A (0001)-oriented surface of beta-trisilicon tetranitride (5.9 Å film) was studied in non-SCC DFTB (tight binding), where its E_surf equals 1.60 J m-2. Experiment gives Si3N4 (phase not stated) a mean surface energy of 1.8 J/m² (powder, clean, not oxidised). Within RPBE, a (110)-oriented surface of Al2CoIr (#225) (12.4 Å film) is found to have an E_vac − EF of 4.80 eV. Within DFT-PBE, ordered Mo0.75W0.25Si2 (#71) is found to have a formation enthalpy of -0.45 eV atom⁻¹. A thin film exposing the (110) face of BN (boron nitride) (about 9 Å thick, with Al for the outermost B) was studied in HSE06@PBE, where its E_vac − E_CBM equals 2.39 eV. Within DFT (r2SCAN), I substituting for Se in PdSe2 (Pa-3) (1 in 16) is found to have an electronic DOS in a window of about ±0.4 eV centered on the Fermi energy of 0.556 states/eV per atom. Within PET-OMat-S (machine-learned potential), a (001)-oriented surface of rock-salt scandium monoselenide (#225) (8.1 Å film) is found to have an E_surf of 0.26 J m-2. A (11-20)-oriented surface of ordered Mg0.25Cd0.5Zn0.25S (#156) (8.0 Å film) was studied in DFT-PBEsol, where its E_surf equals 0.42 J m-2. The neutral indium vacancy (V(In)) (site 2 of 2) in GaIn2Sb3 (#156) (24-atom cell, from the pure elements) was studied in DFT (r2SCAN), where its formation energy E_f equals 2.65 eV. Within mBJ, carbon incorporated on the nitrogen sublattice (C(N)) (site 8 of 8) in ordered Sn1.5GeSi0.5N4 (#6) (12.5% C) is found to have a net spin magnetic moment per cell of 1 μ_B and a maximum local spin moment of 0.401 μ_B. A (001)-oriented surface of CoRuSi2 (#4) (9.1 Å film) was studied in SevenNet-l3i5 (machine-learned potential), where its E_surf equals 1.63 J m-2. BiSSbSe2 (#160) was studied in PBE+D3(BJ), where its bulk modulus equals 38 GPa. Within SevenNet-l3i5 (machine-learned potential), the (001) surface of NbS2 (P42/mnm) (6.6 Å film) is found to have an E_surf of 0.69 J m-2. Within RPBE, a (001)-oriented surface of BiPb (#225) (9.6 Å film) is found to have an E_vac − EF of 3.93 eV. Within DFT-PBEsol, a two-dimensional structure of ordered W0.5Mo0.5Te2 is found to have an E_vac − EF of 4.47 eV. Within DFT-PBEsol, a (001)-oriented surface of B4Co2Mo (#71) (12.4 Å film) is found to have an E_vac − EF of 5.12 eV. The neutral indium vacancy (V(In)) (site 1 of 3) in ordered In0.75Al0.25P0.25As0.75 (#156) (32-atom cell) was studied in DFT-PBEsol, where its mean radial displacement of the defect's first coordination shell (positive outward) equals -0.297 Å and its maximum host-atom displacement Δr_max equals 0.381 Å. A (11-20)-oriented surface of ordered In0.5Ga0.5P (#156) (10.0 Å film) was studied in r²SCAN+D3(BJ), where its E_surf equals 0.78 J m-2. Within DFT (r2SCAN), a (11-20)-oriented surface of ordered GaAs0.5Sb0.5 (#156) (8.4 Å film) is found to have an E_surf of 0.47 J m-2. Within DFT-PBEsol, the (001) surface of rock-salt PbSe (Fm-3m) (12.2 Å film) is found to have a calculated lowest direct band-gap energy E_dir of 0.841 eV. When bulk PbSe (rocksalt, Fm-3m) is measured, the smallest direct gap is 0.29 eV (300 K). Aluminum incorporated on the silicon sublattice (Al(Si)) (site 3 of 4) in PdPt3Si4 (#6) (1 in 16) was studied in DFT (r2SCAN), where its electronic DOS in a window of about ±0.4 eV centered on the Fermi energy equals 0.216 states/eV per atom. A sheet of Al2SeS (P63mc) (3 layers) was studied in HSE06@PBE (remark: doubtful), where its E_vac − E_CBM equals 4.03 eV. A (11-20)-oriented surface of ordered Mg0.5Cd0.5Te (#160) (4.6 Å film) was studied in CHGNet 0.3.0 (machine-learned potential), where its E_surf equals 0.15 J m-2. Within AM05, a (001) film of NiH (about 7 Å thick, with Co for the outermost Ni) is found to have an E_vac − EF of 4.80 eV. A thin film exposing the (010) face of ordered Hf0.5Zr0.5O2 (about 10 Å thick (on the ordered crystal's own axes), with S for the outermost O) was studied in HSE06@PBE, where its E_vac − E_CBM equals 3.96 eV. Within PET-MAD-S 1.6 (machine-learned potential), a neutral gallium-on-aluminum antisite defect (Ga(Al)) (next to 2 As and 2 Sb) in ordered Ga0.6Al0.4As0.2Sb0.8 (#44) (50-atom cell, from the pure elements) is found to have a formation energy E_f of 0.18 eV. A (0001)-oriented surface of hcp elemental cadmium (#194) (10.6 Å film) was studied in DFT (LDA), where its E_surf equals 0.60 J m-2. In the lab, Cd (phase not stated) shows a mean surface energy of 0.67 J/m² (573 K). ordered Y2In2Al0.5Ga0.5N5 (#10) was studied in SevenNet-0+D3(BJ) (machine-learned potential), where its bulk modulus equals 163 GPa. Within PET-OMat-S+D3(BJ) (machine-learned potential), Ga substituting for In in Li2InAlS4 (I-4) (1 in 4) is found to have a substitutional energy of -0.31 eV. Within PBE+D3(BJ), Cl substituting for S (site 3 of 3) in Hf2ZrS3Se3 (P3m1) (1 in 12) (remark: doubtful) is found to have a net spin magnetic moment per cell of 0.273 μ_B and a maximum local spin moment of 0.042 μ_B. A (100)-oriented surface of CoFe (#65) (8.3 Å film) was studied in DFT (LDA) (remark: doubtful: it includes the strain energy of another functional's geometry), where its E_surf equals 3.16 J m-2. A neutral tin-on-germanium antisite defect (Sn(Ge)) (site 5 of 6) in ordered Sn0.25Ge0.75 (#156) (32-atom cell, Ge-rich) was studied in r²SCAN+rVV10 (remark: doubtful: it includes the strain energy of another functional's geometry), where its formation energy E_f equals -0.36 eV. Within DFT-PBE, a neutral Ge interstitial in SnSiGe2 (Pmn21) (32-atom cell) is found to have an electronic DOS in a window of about ±0.4 eV centered on the Fermi energy of 0.217 states/eV per atom.